DFT results

Crystal	Space group	Case	Functional	Remark	Energy of formation [eV]
ZnV2O6	Amm2	neutral O vacancy (1-fold site), 36-atom cell, from the pure elements	r2SCAN meta-GGA	-	3.58
trigonal Ga5InPSb5	P3m1	neutral gallium monovacancy (VGa) (site 5 of 5), 36-atom cell, from the pure elements	optPBE-vdW	doubtful: it includes the strain energy of another functional's geometry	1.24
tetragonal Ga3ZnCa	I-4m2	neutral calcium antisite on the zinc site (CaZn), 25-atom cell, from the pure elements	HSE06 hybrid DFT	doubtful: it includes the strain energy of another functional's geometry	1.31
tetragonal ZnSrSb2	I4/mmm	neutral strontium monovacancy (VSr), 40-atom cell, from the pure elements	PET-OMAD-S (machine-learned potential)	-	3.06
monoclinic Sr2ZnAsBi	P2_1/m	neutral argon interstitial (Ar_i), 30-atom cell, from the pure elements	mBEEF	doubtful: it includes the strain energy of another functional's geometry	1.98
monoclinic SnPb2MgTe4	P2/m	neutral magnesium monovacancy (VMg), 32-atom cell, from the pure elements	HSE06 hybrid DFT	doubtful: it includes the strain energy of another functional's geometry	2.40
monoclinic Pb6Se5Te	C2/m	neutral lead monovacancy (VPb) (site 1 of 2), 36-atom cell, from the pure elements	HSE06 hybrid DFT	doubtful: it includes the strain energy of another functional's geometry	2.70
monoclinic ordered Si0.5Ge2.5N4	Pm	neutral silicon antisite on the germanium site (SiGe) (site 5 of 5), 28-atom cell, from the pure elements	r2SCAN meta-GGA	-	-2.61
tetragonal ordered Cs0.5Rb0.5MgBi	P4mm	neutral rubidium monovacancy (VRb), 24-atom cell, from the pure elements	HSE06 hybrid DFT	doubtful: it includes the strain energy of another functional's geometry	1.77
tetragonal Zn2Rh2Sr	I4/mmm	neutral zinc antisite on the rhodium site (ZnRh) (4-fold site), 30-atom cell, from the pure elements	r²SCAN+SOC	doubtful: it includes the strain energy of another functional's geometry	-0.23
orthorhombic ordered Sc0.4In0.4Ga0.2N	Immm	neutral nitrogen monovacancy (VN) (next to 4 In and 2 Sc), 30-atom cell, from the pure elements	SevenNet-0 (machine-learned potential)	-	1.90
monoclinic Ga6P4AsSb	Pm	neutral antimony antisite on the gallium site (SbGa) (site 1 of 6), 24-atom cell, from the pure elements	r²SCAN+D3(BJ)	doubtful: it includes the strain energy of another functional's geometry	2.83
triclinic ordered CdS0.1Se0.5Te0.4	P1	neutral copper interstitial (Cu_i), 40-atom cell, from the pure elements	N12	doubtful: it includes the strain energy of another functional's geometry	1.31
orthorhombic NbCa2N3	Cmc2_1	neutral calcium monovacancy (VCa), 36-atom cell, from the pure elements	GGA-PBEsol	-	6.80
triclinic GaIn2PAs2	P1	neutral gallium antisite on the indium site (GaIn) (site 2 of 3), 36-atom cell, from the pure elements	DFT-LDA	doubtful: it includes the strain energy of another functional's geometry	-0.04
NbWV2S8	P3m1	neutral Li interstitial, 36-atom cell, from the pure elements	r²SCAN+D3(BJ)	-	-2.38